First-principles data

Compound	Space group	System	Method	Remark	Result
cubic titanium carbide	-	-	WC+SOC	-	electronic DOS in a window of about ±0.2 eV centered on the Fermi energy 0.147 states/eV per atom
tetragonal Al₄Ba	I4/mmm	-	PBE+D3	-	electronic DOS in a window of about ±0.2 eV centered on the Fermi energy 0.258 states/eV per atom
cubic ReWSr₂O₆	Fm3̄m	-	DFT-PBE	-	electronic DOS in a window of about ±0.2 eV centered on the Fermi energy 0.317 states/eV per atom
MoN	P63/mmc	-	DFT-PBEsol	doubtful: the average over energy may be far from the value at the Fermi level itself, and can even change the other way	electronic DOS in a window of about ±0.2 eV centered on the Fermi energy 0.376 states/eV per atom
SnTiS₃Se	-	two-dimensional structure, both in-plane lattice constants changed by +1%	DFT (LDA)	-	electronic DOS in a window of about ±0.2 eV centered on the Fermi energy 0.194 states/eV per atom; energy difference ΔE with respect to the unstrained lattice 1.433 meV atom⁻¹; mean normal membrane stress (tension positive) 0.838 N/m
TiHfSe₂Te₂	-	two-dimensional structure, both in-plane lattice constants changed by +1%	DFT-PBEsol	doubtful	electronic DOS in a window of about ±0.2 eV centered on the Fermi energy 0.316 states/eV per atom
NbPt2S2Te4	P3m1	+2% biaxial strain in the (0001) plane	PBE+D3(BJ)	-	electronic DOS in a window of about ±0.2 eV centered on the Fermi energy 0.608 states/eV per atom; energy difference ΔE with respect to the unstrained lattice 6.491 meV atom⁻¹; average in-plane stress (σxx + σyy)/2 (tensile > 0) 2.338 GPa
trigonal TiWS₃Se	P3m1	under an applied pressure of 6 GPa	WC	-	electronic DOS in a window of about ±0.2 eV centered on the Fermi energy 0.293 states/eV per atom